Computed values

When n-type conduction in double perovskite Cs2NaYF6 is calculated with r2SCAN + SOC, the 300 K Seebeck coefficient when doped to 1e+18 carriers per cubic centimeter is -394 μV K⁻¹, the 300 K Seebeck coefficient when doped to 1e+19 carriers per cubic centimeter is -204 μV K⁻¹ and the 300 K Seebeck coefficient when doped to 1e+20 carriers per cubic centimeter is -64 μV K⁻¹.

When the lead titanium oxide Pb3Ti2O7 (space group I4/mmm) is calculated with r2SCAN + SOC, the intrinsic Seebeck coefficient at 900 K is 114 μV K⁻¹.

When In2AsP (space group I-42d) is calculated with r2SCAN+rVV10, the frequency-pressure slope of the highest phonon mode is 6.9 cm-1/GPa, the mode Grüneisen parameter γ of the highest optical phonon is 1.40, the minimum mode Grüneisen parameter γ_min (ω ≥ 50 cm-1) is -1.9 and the bulk modulus is 65 GPa.

We ran r²SCAN on Al2SiO5 (space group Pnnm) and found that its single-axis rms displacement u_rms (Al, 298 K) is 0.062 angstrom, its single-axis rms displacement u_rms (Si, 298 K) is 0.055 angstrom and its single-axis rms displacement u_rms (O, 298 K) is 0.070 angstrom.

We ran r²SCAN on NaSr2IO6 (space group P21/c) (temp. 300 K) and found that its κL along a in a single 100 nm grain is 1.6 W/m·K, its κL along b in a single 100 nm grain is 1.3 W/m·K and its c-axis lattice thermal conductivity of a single 100 nm grain is 1.8 W/m·K.

We ran r2SCAN+rVV10 on Ga2Te2S (space group Cc) (at 600 K) and found that its a-axis lattice thermal conductivity is 1.8 W/m·K, its lattice thermal conductivity along the b axis is 1.7 W/m·K and its lattice part of the thermal conductivity along c is 2.4 W/m·K.

When the europium ruthenium oxide Eu5Ru2O12 (space group C2/m) (temp. 300 K) is calculated with r²SCAN, the third-order anharmonic force in classically sampled thermal configurations as a percent of the harmonic force is 16, the four-phonon scattering as a percentage of all scattering of heat-carrying phonons is 3 and the coherences' conductivity κC as a percentage of total lattice thermal conductivity is 4.

We ran r2SCAN+U on the barium nickel tin oxide Ba3NiSn2O9 (space group P-3m1) (temp. 600 K) and found that its phonon frequency below which 50% of the heat is carried is 63 cm^-1 and its phonon frequency below which 90% of the heat is carried is 247 cm^-1.

When Ba4Se3S (space group R-3m) is calculated with r2SCAN+rVV10, the nearest-neighbour bond length d(Ba–S) is 3.22 angstrom and the nearest-neighbour bond length d(Ba–Se) is 3.29 angstrom.

When the barium silver tin sulfide BaAg2SnS4 (space group I222) is calculated with r²SCAN, the NLO coefficient d_powder is 7.38 pm/V, the d_max for E(2ω) ∥ E(ω) is 10.1 pm/V and the Miller's delta is 0.061 pm/V.

When holes in the valence band of strontium molybdenum oxide SrMoO4 (space group Cmcm) is calculated with HSE06 + SOC, the 600 K Seebeck coefficient when doped to 1e+18 carriers per cubic centimeter is 814 μV K⁻¹, the 600 K Seebeck coefficient when doped to 1e+19 carriers per cubic centimeter is 616 μV K⁻¹, the 600 K Seebeck coefficient when doped to 1e+20 carriers per cubic centimeter is 418 μV K⁻¹ and the 600 K Seebeck coefficient when doped to 1e+21 carriers per cubic centimeter is 229 μV K⁻¹.

When Ba4BiInO8 (space group Cmmm) is calculated with r²SCAN, the cell volume per atom is 17.3 Å³/atom.